Computed values

[r2SCAN] TiSi2 (Strukturbericht C54), (131) twin boundary, Sb on Si site, substituting on the most open Si site, one solute atom per 0.73 nm², with a the shortest axis and c the longest (remark: not checked against measurements): segregation energy from a substitutional site in bulk TiSi2 (negative if bound) = 0.15 eV